Computed values

Formula, Symmetry, Case, Method, Remark, ¹⁴N Fermi contact hyperfine constant [MHz], b(¹⁴N) in A∥ = a + 2b [MHz]
β-Si3N4, "P63/m, no. 176", "silicon-on-nitrogen antisite defect adjacent to a nitrogen monovacancy (SiN–VN), charge -1, spin 1/2, on the N site with 3 Si at a mean 1.74 Å and the N site with 3 Si at a mean 1.74 Å, about C1 symmetry, nucleus: N with 3 Si at 1.71 to 1.76 Å, 1.76 Å from the atom with the most spin", r²SCAN on HSE06 geometries, this charge is never the stable one; in a test radical the isotropic part was over 25% off the all-electron value, 7.00, 1.22